We ran PBEsol on Cd2Cu2Ba2Te5 (space group C2/m) and found that its lowest zone-center optical phonon frequency (negative if imaginary) is 27.04 cm-1.

We ran LDA on Cd2KCsAs2 (space group P3m1) (remark: doubtful: it includes the strain energy of another functional's geometry) and found that its E_f is -0.31 eV/atom.

We ran PET-OMAD-S (machine-learned potential) on HgPb3S4 (space group P1) and found that its lowest zone-center optical phonon frequency (negative if imaginary) is 27.83 cm-1.

When Al2LuMg3N3O3 (space group C2/m) is calculated with r2SCAN, the E_f is -2.15 eV/atom.

We ran WC on Al2GaFe3 (space group P4/mmm) (remark: doubtful) and found that its DOS within ~0.2 eV of EF is 1.068 states/eV per atom and its DOS spin polarization near EF is -74.18 %.

When SnAu2Sb (space group P4/mmm) is calculated with LDA, the calculated energy band gap is 0.00 eV.

When TiW2S5Te (space group Cm) ((001) biaxial strain, ε = +0.5%) is calculated with HSE06+D3, the longest Te–X distance (X = first-shell neighbor) is 2.784 Å and the strain component in the direction normal to (001) is -0.418 %.

We ran rev-vdW-DF2 on MgIr2CoC (space group P4/mmm) and found that its calculated energy band gap is 0.00 eV.